Computed values

one B atom on free-standing monolayer 1H-MoS2 with two S vacancies, one in each face and as close as they can be, where it lands; r2SCAN+rVV10; highest harmonic normal-mode frequency of the guest with all host atoms fixed 653 cm^-1; ω_harm of the guest (2nd highest mode, fixed sheet) 539 cm^-1; ω_harm of the guest (3rd highest mode, frozen sheet) 464 cm^-1
one N2 molecule on free-standing monolayer 1H-MoS2 with two S vacancies, one in each face and as close as they can be, at the transition state for passing through; r2SCAN+rVV10 (remark: the gas bonds to the opening on its way, and may stay there; the molecule can also react with the sheet); highest harmonic normal-mode frequency of the guest with all host atoms fixed 2333 cm^-1; ω_harm of the guest (2nd highest mode, fixed sheet) 377 cm^-1; ω_harm of the guest (3rd highest mode, frozen sheet) 272 cm^-1; harmonic frequency of the guest's 4th highest mode (frozen sheet) 109 cm^-1; wavenumber of the imaginary mode along the path with the sheet atoms held in place 129 cm^-1
one He atom on free-standing monolayer 1H-MoSe2 with O in place of one Se of the upper face, at the transition state for passing through; r2SCAN+rVV10; highest harmonic normal-mode frequency of the guest with all host atoms fixed 791 cm^-1; ω_harm of the guest (2nd highest mode, fixed sheet) 649 cm^-1; real wavenumber along the path with the sheet held still 130 cm-1
F/graphene (single atom, free-standing sheet, C₆-ring vacancy with its 6 edge atoms replaced by O), transition-state structure for through-plane transport; r2SCAN+rVV10 (remark: an electronic state is unsure; within the noise); ω_harm of the guest (3rd highest mode, frozen sheet) 55 cm^-1